At the DFT (r2SCAN) level, Zn3HgMg2Se6 (P3m1, no. 156) (remark: doubtful) shows a c-axis phonon thermal conductivity κph at T = 300 K of 0.809 W/(m·K).
According to SevenNet-0 (machine-learned potential), MgCd2ZnS4 (Pm) has a bulk modulus B0 of 55 GPa.
According to DFT-LDA, antiperovskite CuNi3N has a mean atomic volume of 10 Å³/atom.
According to EV93, TiBa3Se5 (I4/mcm, no. 140) has a harmonic average of the effective mass of holes over crystal directions of 0.588 m₀.